First-principles data

Q: What does RPBE on PBEsol geometries give for Ti_Ta at the 71° mixed 1/2⟨111⟩ dislocation in elemental tantalum (Im-3m) (Burgers vector 1/2⟨111⟩, line along ⟨111⟩, glide plane (110), one defect per 8.5 Å of line) (remark: the same calculation in r2SCAN missed its lab check)?
A: The binding energy to the dislocation (positive if they attract) is 0.32 eV.

Task: estimate the r2SCAN result for the P vacancy at the In-core 90° Shockley partial in indium monophosphide (F-43m) (Burgers vector 1/6⟨112⟩, line along ⟨110⟩, glide plane (111), core structure: glide set, with the double-period reconstruction, one defect per 16.7 Å of line) (remark: this method missed its lab check in Si; includes the potential of a charged line, which depends on the cell).
Answer: binding energy to the dislocation (positive if they attract, Fermi level 0.54 eV above the valence band) 1.49 eV and binding energy to the dislocation (positive if they attract, Fermi level 1.03 eV above the valence band) 1.00 eV